First-principles data

Within HSE06-D3(BJ)//r2SCAN+rVV10, the etch step (*O)SiF3 + HF(g) + MeOH(g) → *OH + CH3OH(g) + SiF4(g) (HF breaking the last Si-O back bond, with MeOH as the proton's relay; once the site has reacted with 2 HF) on (101) surface of α-cristobalite SiO2 with a single-silanol density of 4.9 nm⁻² (1.63 nm² supercell) (remark: not checked against measurements) is found to have a co-adsorption energy of the two reactant molecules (negative if bound) of -1.19 eV, an E_rxn (non-interacting products minus non-interacting reactants) of -0.01 eV, a reaction energy from separated reactants to separated products at the most favorable site found of -0.10 eV, a ΔE_rxn from isolated reactants to adsorbed products (before desorption) of -1.11 eV and an energy change on desorption of both gaseous product molecules of 1.10 eV.